initially bare α-MoO3(010), after replacing 0.8 O per nm² by 2 F each, reaction O(surface) + 2 HF(g) → 2 F(surface) + H2O(g), 1.29 nm² cell
functional: RPBE//r2SCAN+rVV10
remark: not checked against measurements; the slab may be too thin
mean reaction energy (from zero up to this coverage): 0.14 eV

hydroxylated monoclinic HfO2 (-111) slab, 2.3 terminal OH and 2.3 bridging OH per nm², 3.1 OH per nm² replaced by Cl, reaction OH(surface) + 1/2 Cl2(g) → Cl(surface) + 1/2 O2(g) + 1/2 H2(g), 1.31 nm² cell
functional: HSE06//r2SCAN+rVV10
remark: not checked against measurements
mean reaction energy (from zero up to this coverage): 1.26 eV